crystal	symmetry	system	method	remark	result
Sc2NbVO8	Amm2	-	r²SCAN	doubtful	harmonic average of the effective mass of holes over crystal directions 2.263 m_e
Fe₃Co₃Pt₂	Fmmm, no. 69	-	GGA-PBEsol	-	total magnetic moment per atom 1.70 Bohr magnetons per atom
YCu₂AlGa	I4mm, no. 107	under 5 GPa	GGA-PBEsol	-	lattice parameter along the a axis 4.070 angstrom; lattice parameter c 9.698 angstrom; calculated density 6.466 g/cc; mean nearest-neighbour (NN) spacing 2.516 angstrom; min. Y–1NN distance 3.114 angstrom; maximum first-shell Y–neighbour separation r_max 3.179 angstrom
RbMgCuTe2	I-4m2	+3% uniaxial strain along [110], other dimensions held	HSE	-	computed bandgap energy 2.54 eV
Fe5Ni4Si3	Imm2	Imm2 order with 83% unlike pairs	GGA-PBEsol	-	computed bandgap energy 0.00 eV
GeH₄ (germane)	C2/c, no. 15	under 2 GPa	HSE06+D3(BJ)	-	computed bandgap energy 6.12 eV
chalcopyrite silver aluminum telluride	-	under biaxial strain of +3% in the (100) plane	r²SCAN	-	CBM effective mass 0.14 m_e
Ti2W2SSe7	P3m1	-	SOGGA	doubtful: it includes the strain energy of another functional's geometry	ΔHf -0.81 eV/atom